We ran r2SCAN+rVV10 on SiGe(110) on top of SnSb2Te4(0001) and found that its ideal work of separation is 0.710 J/m2 and its minimum atom–atom distance between film and substrate is 2.59 Å.

We ran r2SCAN+rVV10 on AcOCl(001) on top of cubic SrZrO3(100) and found that its ideal work of separation is 0.663 J/m2, its minimum atom–atom distance between film and substrate is 2.82 Å and its interface dipole (ID) is 1.23 eV.

When In(001) on top of Mo3Te4(10-11), coincidence cell 2 is calculated with r2SCAN+rVV10, the ideal work of separation is 0.885 J/m2, the minimum atom–atom distance between film and substrate is 2.94 Å and the work function of the film minus that of the substrate is -0.971 eV.

We ran r2SCAN+rVV10 on SnS(100) on top of cubic LaAlO3(110) and found that its ideal work of separation is 0.642 J/m2, its minimum atom–atom distance between film and substrate is 2.21 Å and its interface dipole (ID) is 0.163 eV.

We ran r2SCAN+rVV10 on Ga(010) in contact with Ta-terminated tungsten carbide-structured TaN(10−11) and found that its ideal work of separation is 3.25 J/m2, its W_adh (upper limit 2 × metal surface energy) is 2.64 J/m2, its contact angle is 0 ° and its interfacial separation is 2.26 Å.

When cubic CdS(110) on top of KH(100) is calculated with r2SCAN+rVV10, the ideal work of separation is 0.733 J/m2, the minimum atom–atom distance between film and substrate is 1.88 Å and the interface dipole (ID) is 3.61 eV.

When AlInN2(010) [wurtzite (10-10)] on top of CaHCl(001) is calculated with r2SCAN+rVV10, the ideal work of separation is 0.348 J/m2, the minimum atom–atom distance between film and substrate is 2.84 Å and the interface dipole (ID) is 0.299 eV.

When Sr4P2O(001) on top of CaO(100) is calculated with r2SCAN+rVV10, the ideal work of separation is 0.636 J/m2, the minimum atom–atom distance between film and substrate is 2.55 Å and the interface dipole (ID) is 1.07 eV.